{"formula": "BaO6SrZr2", "sg": "P4/mmm", "xc": "MACE-MPA-0+D3(BJ) (machine-learned potential)", "formation energy [eV/atom]": -3.45}
{"formula": "ordered NiGe0.5Si0.5", "sg": "Pmc21", "xc": "PET-OMat-S (machine-learned potential)", "formation energy [eV/atom]": -0.36}
{"formula": "Mg3Sb2As2P2", "sg": "P-42m", "case": "2 + 2 superlattice", "xc": "r2SCAN", "formation energy [eV/atom]": -0.18}
{"formula": "BeCSSi", "case": "atomically thin sheet", "xc": "r2SCAN", "remark": "doubtful: it includes the strain energy of another functional's geometry", "formation energy [eV/atom]": 0.10}
{"formula": "niobium disulphide", "case": "atomically thin sheet", "xc": "rev-vdW-DF2", "formation energy [eV/atom]": -1.13}
{"formula": "zinc-blende AlAs", "sg": "F-43m", "xc": "PBE", "formation energy [eV/atom]": -0.49, "observed": "formation enthalpy -27.8 kcal/mol (298 K)"}
{"formula": "BGaO8P2", "sg": "P-4", "case": "superlattice with a 1 + 1 repeat", "xc": "SevenNet-0+D3(BJ) (machine-learned potential)", "formation energy [eV/atom]": -2.24}
{"formula": "BrClF4La4Sb2", "sg": "Pmm2", "case": "superlattice with a 1 + 1 repeat", "xc": "SevenNet-0 (machine-learned potential)", "formation energy [eV/atom]": -2.65}
{"formula": "Mo2NbS8Ta", "sg": "Pm", "case": "superlattice with a 1 + 1 repeat", "xc": "r2SCAN", "remark": "doubtful: it includes the strain energy of another functional's geometry", "formation energy [eV/atom]": -1.07}
{"formula": "PbSSnTe", "sg": "Pm", "case": "superlattice with a 2 + 2 repeat", "xc": "PBE", "formation energy [eV/atom]": -0.36}
{"formula": "S2Se2SnZr", "sg": "Pm", "case": "superlattice with a 3 + 3 repeat", "xc": "PBE+D3(BJ)", "formation energy [eV/atom]": -0.92}
{"formula": "rhombohedral AlBiO3", "xc": "PBE", "formation energy [eV/atom]": -2.08}
{"formula": "HfTiMo2CN3", "sg": "P3m1", "case": "2 + 2 superlattice", "xc": "MACE-MPA-0 (machine-learned potential)", "formation energy [eV/atom]": -0.69}
{"formula": "Cu3NPd", "sg": "Pm-3m", "xc": "MACE-MPA-0 (machine-learned potential)", "formation energy [eV/atom]": 0.11}
{"formula": "GeHf", "sg": "P63/mmc", "xc": "PBE", "formation energy [eV/atom]": -0.48}
{"formula": "TaGeSi", "sg": "Fdd2", "xc": "PBE", "formation energy [eV/atom]": -0.28}
{"formula": "sodium tetraiodoindate", "sg": "P3m1", "xc": "LDA", "remark": "doubtful: it includes the strain energy of another functional's geometry", "formation energy [eV/atom]": -0.90}
{"formula": "SbSnTa6", "sg": "F4132", "case": "superlattice with a 2 + 2 repeat", "xc": "PET-OMAD-S (machine-learned potential)", "formation energy [eV/atom]": -0.12}
{"formula": "Al2B2N2AsP", "sg": "P3m1", "case": "2 + 2 superlattice", "xc": "PBE", "formation energy [eV/atom]": -0.63}
{"formula": "Cd4TeSSe2", "sg": "P3m1", "case": "2 + 2 superlattice", "xc": "PBEsol", "formation energy [eV/atom]": -0.50}
{"formula": "LaScTaNbO8", "sg": "I-4", "case": "1 + 1 superlattice", "xc": "PBEsol", "formation energy [eV/atom]": -3.19}
{"formula": "Sc2In2AlGaN6", "sg": "Cm", "case": "2 + 2 superlattice", "xc": "PBEsol", "remark": "doubtful: it includes the strain energy of another functional's geometry", "formation energy [eV/atom]": -0.93}
{"formula": "Li2Rb2SSe", "sg": "P4mm", "case": "superlattice with a 1 + 1 repeat", "xc": "r2SCAN", "formation energy [eV/atom]": -1.40}
{"formula": "ordered Al0.5Ga0.5Sb", "sg": "P-4m2", "xc": "PBE", "formation energy [eV/atom]": -0.16}
{"formula": "ordered Mo0.5W0.5N", "sg": "P-3m1", "case": "superlattice with a 1 + 1 repeat", "xc": "PBE", "formation energy [eV/atom]": -0.29}
{"formula": "SeTeTi", "case": "atomically thin sheet", "xc": "SevenNet-0 (machine-learned potential)", "remark": "doubtful: it includes the strain energy of another functional's geometry", "formation energy [eV/atom]": -0.96}
{"formula": "Pb2S2SeSn2Te", "sg": "Pm", "case": "superlattice with a 4 + 4 repeat", "xc": "PBE", "remark": "doubtful: it includes the strain energy of another functional's geometry", "formation energy [eV/atom]": -0.38}
{"formula": "CCdSeTi", "sg": "Pmm2", "xc": "PET-MAD-S 1.6 (machine-learned potential)", "formation energy [eV/atom]": -0.25}
{"formula": "GaN3Sc2", "sg": "I4/mmm", "xc": "PBE", "remark": "doubtful: it includes the strain energy of another functional's geometry", "formation energy [eV/atom]": -1.23}
{"formula": "HfZrCoP", "sg": "P-1", "case": "2 + 2 superlattice", "xc": "PBEsol", "remark": "doubtful: it includes the strain energy of another functional's geometry", "formation energy [eV/atom]": -1.01}
{"formula": "Ti2TaNbRu4", "sg": "P4/mmm", "case": "2 + 2 superlattice", "xc": "MACE-MPA-0 (machine-learned potential)", "formation energy [eV/atom]": -0.53}
{"formula": "CNNbZr", "sg": "P4mm", "case": "superlattice with a 2 + 2 repeat", "xc": "PBE", "formation energy [eV/atom]": -1.06}